{"formula": "As2GeMg", "sg": "Pna21", "xc": "HSE", "calculated band gap [eV]": 1.59}
{"formula": "Ag2GeSe2Te2Zn", "sg": "P1", "xc": "B3LYP", "calculated band gap [eV]": 1.28}
{"formula": "rocksalt GaN", "case": "under biaxial strain of -3% in the (111) plane, other dimensions fixed", "measured": "unstrained GaN (wurtzite, P63mc): band gap 3.42 eV", "xc": "DSH", "calculated band gap [eV]": 2.86}
{"formula": "Nb2Ge", "sg": "P4/nmm", "measured": "Nb2Ge (phase not stated): band gap 0 eV (a metal, no gap)", "xc": "HSE", "calculated band gap [eV]": 0.00}
{"formula": "CoNi", "sg": "R-3m", "xc": "HISS", "calculated band gap [eV]": 0.00}
{"formula": "NbTi", "sg": "I4/mmm", "xc": "HSE", "calculated band gap [eV]": 0.00}
{"formula": "ordered Mg2In0.5Ga0.5AsN4", "sg": "Pm", "case": "constrained to the Mg4InGaSb2N8 lattice", "xc": "r²SCAN", "calculated band gap [eV]": 1.79}
{"formula": "HfPtSe6Zr", "sg": "P3m1", "case": "[11-20]–[1-100] shear strain: +3.38%", "xc": "HSE06+D3(BJ)", "remark": "doubtful: the gap is so narrow that the bands may be crossed or inverted", "calculated band gap [eV]": 0.08}
{"formula": "Al4BAs3Bi2", "sg": "R3m", "xc": "HSE", "calculated band gap [eV]": 0.00}
{"formula": "Y2LaInO", "sg": "P4/mmm", "xc": "HSEsol", "calculated band gap [eV]": 0.00}
{"formula": "A-type O3Y2", "sg": "P-3m1", "case": "under biaxial strain of +2.4% in the (0001) plane, other dimensions fixed", "measured": "unstrained O3Y2 (cubic, Ia-3): band gap 5.6 eV", "xc": "mBEEF", "calculated band gap [eV]": 4.68}
{"formula": "MoN3V2", "sg": "R32", "xc": "HSE12s", "calculated band gap [eV]": 0.00}
{"formula": "C2CuGaHf4", "sg": "P-6m2", "xc": "HSE12", "calculated band gap [eV]": 0.00}
{"formula": "Sb2ScTi2Zr", "sg": "I4mm", "xc": "HSE", "calculated band gap [eV]": 0.00}
{"formula": "PtSb2Zr6", "sg": "P-62m", "case": "+3.6% (11-20) biaxial strain", "xc": "r2SCAN+SOC", "calculated band gap [eV]": 0.00}
{"formula": "Hg6SSeTe4", "sg": "C2", "xc": "LDA", "remark": "doubtful: it relaxed to a cell whose proportions differ from the given one's by over 8%", "calculated band gap [eV]": 0.00}